Simulation summary

the gas-phase reaction RhCp(C2Me2)(CO) → RhCp(C2Me2) + CO, C2Me2: 2-butyne; PBE0-D3(BJ) (remark: not checked against measurements); enthalpy of bond dissociation at 298 K 135.9 kJ mol⁻¹; entropy change of the reaction at 298 K and 1 bar 156 J/(mol K)
elementary step CH3CH2NHCH3* → CH3NHCH2CH2* + H* at the Ni/Si-terminated (111) surface of NiSi; optB88-vdW//rev-vdW-DF2 (remark: the same calculation in rev-vdW-DF2 missed its lab check); barrier height from the adsorbed reactant to the transition state 1.48 eV; apparent activation barrier, referenced to the gas-phase reactant -0.11 eV
N-terminated ε-TaN(10-11) with one Ta atom 0.6 Å below the surface replaced by O, O does not stay on-site when relaxed; BEEF-vdW on rescaled rev-vdW-DF2 geometries (remark: the same calculation in rev-vdW-DF2 missed its lab check on pure metals; metastable, as the impurity lies over 1 eV lower away from the site); substitution energy of O for Ta (O referenced to gas-phase H2O minus H2, Ta to solid Ta) 0.93 eV
antipolar Pbca phase of Hf0.5Zr0.5O2 with Lu and Nb substituted on 12.5% and 12.5% of the cation sites, respectively, fully relaxed Hf12Zr12Lu4Nb4O64 supercell, one special quasi-random structure; DFT-r2SCAN (remark: not checked against measurements); shortest lattice parameter of the pseudocubic cell 5.026 Å; median of the three pseudocubic lattice parameters 5.088 Å; maximum pseudocubic lattice parameter 5.248 Å
dissociation step *Mo(CH2CHCHCH2)2 → *Mo(CH2CHCHCH2) + *CH2CHCHCH2 on the (110) facet of Mo; optB88-vdW//rev-vdW-DF2 (remark: this method puts whole depositions too far uphill); energy of reaction with all species adsorbed separately -0.07 eV
ZrO2:Tb (6.25 cat%) in the monoclinic P21/c phase with compensating V_O on 1.56% of sites, fully relaxed Zr30Tb2O63 supercell, one special quasi-random structure; DFT (LDA); εr^S (static, mean) 19.1; lowest principal clamped static permittivity ε^S 16.1; median principal value of the static relative permittivity tensor, constant strain 19.7; largest principal low-frequency dielectric constant, clamped (fixed strain) 21.5
Co(MeCp)2 adsorbed on α-cristobalite SiO2(101) with 4.9 single silanols per nm², molecular adsorption, coverage 0.61 nm⁻²; ωB97M-V//r2SCAN+rVV10 (remark: the same calculation in r2SCAN+rVV10 missed its lab check); adsorption energy, defined as E(adsorbate/surface) − E(surface) − E(free adsorbate) -0.83 eV
self-supporting (100)-cut sheet of tetragonal anatase (I41/amd) TiO2 made up of 8 layers of cations, 2×1 supercell, 4 HCl adsorbed on each surface per 72 Å² cell; r2SCAN+rVV10 (remark: not checked against measurements; sensitive to the arrangement of H; the k-mesh can miss a band edge); ionization energy averaged over both surfaces 7.89 eV; electron affinity averaged over both surfaces 5.67 eV; calculated band gap Eg (counting any surface states) 2.2 eV
fcc Cu(001) / Al-terminated θ-CuAl2(001) junction, from bottom to top, interface supercell of 29:5 surface cells, strain no more than 0.7%, close-packed rows 3° off those of the crystal before; DFT-r2SCAN (remark: this method missed its lab check; an idealized interface); Wa for CuAl2 over Cu 2.45 J/m²
one Rh adatom on pseudomorphic 2 ML Rh/Ir(111); r2SCAN+rVV10 (remark: not checked against measurements; the program warned about an electronic state; functionals disagree on its spin; the slab's magnetism may be an artefact; the added element's arrangement is assumed); activation energy for adatom hopping along the easiest direction 0.236 eV
gaseous borazine, N atom (bonded to H and 2 B; one of 3 alike), in the isolated-molecule limit; r2SCAN ΔSCF on r2SCAN+rVV10 geometries; N 1s binding energy (referenced to the vacuum level, calibrated to one measured line) 404.51 eV; N 1s XPS peak shift in binding energy, referenced to N with 3 bonded H neighbours in NH3 vapour -1.01 eV; initial-state component of the N 1s binding energy shift with respect to N coordinated by 3 H atoms in gaseous NH3 0.21 eV; final-state contribution to the N 1s core-level shift relative to N bonded to 3 H in gas-phase NH3 -1.22 eV
InCl3 adsorbed on β-Si3N4(0001) with 6.0 NH2 and 6.0 NH per nm², coverage 0.67 per nm², intact; r2SCAN+rVV10; net Bader charge of the adsorbate -0.20 e; vacuum energy level shift on adsorption 1.42 eV
NH2N adsorbed on Ru(10-11); rev-vdW-DF2 (remark: this method missed its lab check); formation energy with NH3(g) and H2(g) as reference states 0.43 eV
the gas-phase reaction ScCp2(OtBu) → ScCp2 + OtBu; PBE0-D3(BJ); interatomic distance from scandium to the oxygen atom of the leaving ligand in the reactant 1.870 Å; Wiberg-Mayer bond order to the leaving group (total) 0.94; relaxed bond force constant k_relaxed for the bond that dissociates 314 N/m; total Bader charge of the departing ligand in the reactant complex -0.68 e; vertical bond dissociation energy, electronic energy only 470 kJ mol⁻¹
HNEt2 adsorbed on bare Rh(111), molecular adsorption, coverage 1.01 nm⁻²; vdW-DF2 (remark: the same calculation in r2SCAN+rVV10 missed its lab check); adsorption energy, defined as E(adsorbate/surface) − E(surface) − E(free adsorbate) -1.06 eV
bare W(110), reaction Ru(EtCp)2 → C14H17Ru* + H* (by C-H scission; Ru(EtCp)2 = bis(ethylcyclopentadienyl)ruthenium), 1.13 nm² cell; r2SCAN+rVV10 (remark: crowded by its periodic images); Bader charge on the reacting W atom in the transition state 0.30 e; Bader charge on the reacting C atom in the transition state -0.42 e; Bader charge on the reacting H atom in the transition state -0.14 e
SiI(CH3)3 adsorbed on Cu(111); detailed balance with unit sticking on rev-vdW-DF2 (remark: this method missed its lab check on binding energies); log10 k_des(200 °C) in s⁻¹ 9.6; log10 k_des(300 °C) in s⁻¹ 10.6; log10 k_des(400 °C) in s⁻¹ 11.4
clean copper (111) versus OH-terminated amorphous SiO2 (4.1 OH/nm²), initial uptake of Hf(NO3)4 after the inhibitor butanethiol (100 Pa; a full layer wherever it stays), precursor partial pressure 10 Pa; transition-state theory on optB88-vdW//r2SCAN+rVV10 (no better than guessing on published processes) (remark: r2SCAN+rVV10 missed its lab check on sticking probabilities; first steps on ideal surfaces, not a film's selectivity; one patch of a glass that a learned potential made; the limits are for a further step that takes 1 s or no time; the slab has a lower form; this approach missed its lab check on selectivity; uptake on Cu(111) may be too high); lower bound on the uptake rate on Cu(111) relative to that on SiO2 at 150 °C, as log10 -22.9; maximum log10 ratio of uptake rates, Cu(111) over SiO2, at 150 °C (upper bound) -21.5
perovskite SrTiO3 with 1 Y substituting for Ti and 1 H interstitial per 4 formula units, most favorable arrangement found, cell and ions relaxed, space group P1, referred to pseudo-cubic axes a ≤ b ≤ c; DFT (LDA) (remark: not checked against measurements; omits the quantum motion that keeps real SrTiO3 non-polar; includes local shifts around the defects); average polar displacement of Ti along a 0.004 Å; b component of the average Ti polar displacement 0.009 Å; average polar displacement of Ti along c 0.129 Å
oxygen-deficient antipolar Pbca ZrO2 with cation fractions of 6.25% Ga and 6.25% Sc compensated by vacancies at 3.12% of the oxygen positions, fully relaxed Zr28Ga2Sc2O62 supercell, one special quasi-random structure; r2SCAN+rVV10; cell volume normalised by the number of cation sites 33.32 Å^3
the gas-phase dissociation i-C3F7I⁻ → CF3CFI⁻ + CF3, parent molecule: heptafluoro-2-iodopropane; ωB97M-V//ωB97X-D3(BJ) (remark: not checked against measurements); E_diss at 0 K 3.32 eV
gas-phase reaction CH3CH2OH + Si(O)(OSiH3)3 → CH3CHOH + Si(OH)(OSiH3)3, second reactant: a molecular model of a non-bridging oxygen, which is an Si-O radical; surface modeled: silica; collision theory for hard spheres 5 Å across (remark: not checked against measurements; no saddle was found, and the real rate may be far lower); upper-bound log₁₀[k∞(100 °C)/(cm³ molec⁻¹ s⁻¹)] -9.4; upper-bound log₁₀[k∞(200 °C)/(cm³ molec⁻¹ s⁻¹)] -9.4; upper-bound log₁₀[k∞(300 °C)/(cm³ molec⁻¹ s⁻¹)] -9.3; upper-bound log₁₀[k∞(400 °C)/(cm³ molec⁻¹ s⁻¹)] -9.3
gas-phase dissociation SiH3(CH2Ph) → SiH3 + CH2Ph; PBE0-D3(BJ)//ωB97X-D3(BJ) (remark: not checked against measurements); BDE(0 K) 3.05 eV
the gas-phase reaction Hf(CH3)2Cp2 + Si(OH)(NH2)3 → Hf(OSi(NH2)3)(CH3)2Cp + CpH, second reactant: a molecular model of a silanol on nitride; surface modeled: silicon nitride; PBE0-D3(BJ)//ωB97X-D3(BJ) (remark: not checked against measurements; part of the path wasn't followed, so the barrier may be higher); Δ‡H at 298 K (singlet PES, referenced to separated reactants) 54.6 kJ mol⁻¹
[TiO(C2H3O2)(OH)2(H2O)2]⁻ dissolved in water, octahedral, singlet, ligand bound by 1 carboxyl O; ligand, in any protonation state: acetate; ωB97M-V/SMD//B3LYP-D4 with 12 explicit outer waters; total IAO charge of the explicit outer hydration shell -0.34 e
gas-phase dissociation SiEtCl → SiCl + C2H5; PBE0-D3(BJ)//ωB97X-D3(BJ) (remark: not checked against measurements); BDE(0 K) 2.84 eV
α-AlF3(01-12), 5c site, ligand transfer F* + HCOOH → HCOO* + HF, which hands HCOO to a top Al atom (originally bonded to 5 F), 1.92 nm² supercell; r2SCAN+rVV10; length of the newly formed O-Al bond in the product 1.86 Å
hydroxylated monoclinic HfO2(-111) surface (2.3 terminal OH/nm², 2.3 bridging OH/nm²), surface Hf atom (bonded to 6 O, and to S of the adsorbate; 1.8 Å below the adsorbate-free surface's top heavy atom) beside intact adsorbed EtSH, surface coverage 0.76 nm⁻²; PBEsol ΔSCF on r2SCAN+rVV10 geometries (remark: its lab check passed, but had no case like this; less sure for a transition metal in a compound); Hf 4f7/2 BE shift from the substrate signal 0.10 eV
gaseous ZnHPh⁺, doublet, cation of: hydrido(phenyl)zinc; ωB97X-D3(BJ); zero-point energy correction 2.590 eV
aqueous binding of S2O3²⁻ to [Cu(H2O)6]²⁺ yielding [Cu(S2O3)(H2O)3] + 3 H2O, ligand, in any protonation state: thiosulfate; ωB97M-V/C-PCM//B3LYP-D4 with no outer waters (remark: the same calculation in ωB97M-V/SMD missed its lab check); log K for binding at 25 °C 19.6
polar orthorhombic (Pca21) Hf0.5Zr0.5O2 with Sr on 3.12% of the cation sites and compensating vacancies on 1.56% of the O sites, (001) film at 0% biaxial strain, one quasi-random Zr16Hf15SrO63 cell; r2SCAN+rVV10; mean BEC of Sr 2.65 e; mean BEC of Hf 5.23 e; mean BEC of Zr 5.30 e; mean BEC of O -2.63 e
4H-carborundum, Na_i, lowest-energy state along the hop path; DFT-r2SCAN (remark: not checked against measurements); P_min (q = +1, EF at VBM), lowest principal value of the elastic dipole tensor Pij (P > 0 for expansion) 10.0 eV; middle eigenvalue of the elastic dipole tensor, charge state +1, EF at the valence band maximum (positive for lattice expansion) 19.3 eV; highest elastic dipole principal value for the defect with charge +1, Fermi level at the top of the valence band (expansion positive) 19.3 eV